Q: What does DFT-PBEsol give for rhombohedral ZrNb3C4 (R-3m) (+2% (0001) biaxial strain)?
A: The a-axis length is 3.243 Å, the cell length c is 30.77 Å, the crystallographic density D_x is 7.431 g/cm³, the ⟨d_NN⟩ is 2.260 Å, the minimum first-shell distance around Nb is 2.249 Å and the d_max from Nb to its first coordination shell is 2.255 Å.

Task: estimate the DFT-PBEsol result for tetragonal Sr2ZrTiO6 (I4/m) (-1.5% (110) biaxial strain) (remark: doubtful: the result may have an error that comes from the set-up or the analysis).
Answer: electron band mass 0.76 m₀

Q: What does DFT-PBE give for trigonal ordered Sn0.5Ge0.25Si0.25 (P3m1) (uniaxial strain ∥ [0001]: +1%)?
A: The DOS within ~0.2 eV of E_F is 0.259 states/eV per atom and the applied uniaxial stress (σ > 0 for tension) is 0.847 GPa.

Task: estimate the PET-OMat-S (machine-learned potential) result for tetragonal ZrSi5N8 (I-4).
Answer: volume per atom 10.7 Å³/atom

In the lab, B (β-rhombohedral, R-3m) shows an electron mass of 4.5 m_e.
Task: estimate the DFT-r2SCAN result for α-B (R-3m) (remark: doubtful).
Answer: electron band mass 0.74 m₀

Q: What does PET-MAD-S 1.6 (machine-learned potential) give for rhombohedral InGa2AlSb4 (R3m)?
A: The elastic stiffness c44 is 21.99 GPa, the Poisson's ratio from the Hill-averaged bulk and shear moduli is 0.271, the empirically estimated Vickers hardness is 3.807 GPa, the aggregate compressional wave velocity V_P is 3.920 km s⁻¹, the transverse elastic wave velocity in the polycrystal is 2.198 km s⁻¹ and the θ_D^el is 232.9 K.

Task: estimate the DFT (LDA) result for mackinawite (FeS) (P4/nmm).
Answer: DOS within ~0.2 eV of E_F 0.530 states/eV per atom and Fermi velocity averaged over the Fermi surface 3.129 10⁵ m/s

Task: estimate the GLLB-SC result for Ga2AlSb3 (P3m1).
Answer: theoretical E_gap 0.64 eV

Task: estimate the PBE+U result for Sc3Mn2FeO9 (P-1).
Answer: magnetic moment 0.53 Bohr magnetons per atom

Task: estimate the DFT-PBE result for CoNiGeSi (P21) (+2.4% uniaxial strain along [100]).
Answer: a-axis length 4.671 Å, b-axis lattice constant 4.552 Å, cell length c 4.542 Å, crystallographic density D_x 7.511 g/cm³, ⟨d_NN⟩ 2.355 Å and minimum first-shell distance around Co 2.315 Å

Task: estimate the vdW-DF-cx result for monoclinic ordered W0.25Mo0.75O3 (Pm) (+1.5% uniaxial deformation along [100], cell otherwise fixed).
Answer: electron band mass 1.10 m₀

Q: What does DFT-r2SCAN give for monoclinic Ag2Nb8O21 (C2/m)?
A: The harmonic mean of the directional hole effective masses is 2.518 m₀.